Simulation summary

rhombohedral BaTiO$_3$, temperature: 300, grain: 20; Boltzmann equation in r2SCAN; average lattice thermal conductivity at 300 K from the Boltzmann transport equation with r2SCAN: 7.29 W/mK; lattice thermal conductivity κ$_L$ at 300 K with 20 nm grains (r2SCAN): 3.5 W/mK; vs measured: BaTiO3 (P4mm): thermal conductivity 4.8 W/(m K) (polycrystal, 300 K)
CsPdTe2 (C2/m), temperature: 300; Boltzmann equation in r2SCAN+rVV10; average lattice thermal conductivity at 300 K from the Boltzmann transport equation with r2SCAN: 0.39 W/mK; lattice contribution to the thermal conductivity along the least conducting axis at 300 K, calculated by solving the BTE with the r²SCAN functional: 0.25 W/mK; κ$_L$,max/κ$_L$,min at 300 K (r2SCAN, BTE): 2.08; r2SCAN+vdW average phonon linewidth-to-frequency ratio at 300 K: 4.2 %; proportion of κ$_{lat}$ due to interband phonon tunnelling at 300 K (r2SCAN with vdW interactions): 23 %
NbO$_2$I (Pnma); Boltzmann equation in r2SCAN+D4; average lattice thermal conductivity at 300 K from the Boltzmann transport equation with r2SCAN: 8.01 W/mK
Bi$_2$PtTeSe$_4$ (P3m1), temperature: 300; Boltzmann equation in r2SCAN+D4; average lattice thermal conductivity at 300 K from the Boltzmann transport equation with r2SCAN: 4.58 W/mK
double perovskite NaLa$_2$TaO$_6$, temperature: 300; Boltzmann equation in r2SCAN; average lattice thermal conductivity at 300 K from the Boltzmann transport equation with r2SCAN: 2.18 W/mK; r2SCAN phonon thermal conductivity κ$_{ph}$ in the direction of poorest heat conduction at 300 K: 2.00 W/mK; maximum-to-minimum directional phonon thermal conductivity ratio at 300 K from the r²SCAN functional: 1.2; r2SCAN average phonon linewidth-to-frequency ratio at 300 K: 3.8 %; fractional contribution of intermode tunnelling to κ$_{ph}$ at T = 300 K from the phonon Boltzmann equation in r2SCAN: 18 %
LaYO$_2$Te (P4/nmm), temperature: 300; Boltzmann equation in r2SCAN+rVV10; average lattice thermal conductivity at 300 K from the Boltzmann transport equation with r2SCAN: 6.17 W/mK
wurtzite CdSe (P63mc), temperature: 300, grain: 50; Boltzmann equation in r2SCAN+rVV10; average lattice thermal conductivity at 300 K from the Boltzmann transport equation with r2SCAN: 5.17 W/mK; lattice contribution to the thermal conductivity along the least conducting axis at 300 K, calculated by solving the BTE with the r²SCAN functional: 5.02 W/mK; κ$_L$,max/κ$_L$,min at 300 K (r2SCAN, BTE): 1.09; mean relative phonon linewidth at 300 K (BTE, r2SCAN): 2.7 %; fractional contribution of intermode tunnelling to κ$_{ph}$ at T = 300 K from the phonon Boltzmann equation in r2SCAN: 1 %; κ$_L$ (r2SCAN+vdW, 300 K, grain size 50 nm): 2.4 W/mK; vs measured: thermal conductivity 9 W/(m K) (300 K, approximate)
PdPt2S6 (P-3m1), temperature: 300; Boltzmann equation in r2SCAN+rVV10; average lattice thermal conductivity at 300 K from the Boltzmann transport equation with r2SCAN: 71.69 W/mK